Simulation summary

Q: What does optB88-vdW//r2SCAN+rVV10 give for NH3 adsorbed on a full inhibitor layer of (dimethylamino)trimethylsilane (bound by SiMe3(NMe2) + H* → SiC3H9* + C2H7N; 0.7 per nm²) on methylated amorphous SiO2 (a model of SiOCH), with 2.8 Si-CH3 and 1.4 OH per nm² (1.45 nm² cell) (remark: r2SCAN+rVV10 missed its lab check on layers' densities and losses; one patch of a glass that a learned potential made; the slab may have a lower form)?
A: The energy change on adsorption of the intact molecule (negative if bound) is -0.43 eV.

Q: What does HSE06-D3(BJ)//r2SCAN+rVV10 give for the reaction Al(CH3)2* → AlCH3* + CH3* (decomposition of an adsorbed fragment; the group's CH3 moves to a surface Si atom that is three or more bonds from its site, and its Al atom bonds to a surface Si atom that is two bonds from its site) at the two atoms of one dimer (Si-Al(CH3)2 and Si-CH3) on otherwise clean Si(001)-(2×1) surface (2.36 nm² cell) (remark: not checked against measurements; a state with two lone dangling bonds may have a lower, spin-polarized form; the surface rearranged as it relaxed)?
A: The ΔE_rxn is -0.97 eV.

Task: estimate the optB88-vdW//rev-vdW-DF2 result for the reaction Ti(C2H4)(CH3)Cl2* → Ti(CH3)Cl2* + C2H4* on Al-terminated Al3Ti(110) (remark: the same calculation in rev-vdW-DF2 missed its lab check).
Answer: activation energy from the adsorbed reactant 0.54 eV

Task: estimate the ωB97X-D3(BJ) result for gaseous AlH2(CF3) (name: dihydrido(trifluoromethyl)aluminium).
Answer: centre-to-ligand Al–H distance 1.573 Å, distance between Al and C 2.025 Å, C–Al–H angle 117 deg and θ(H–Al–H) 126 deg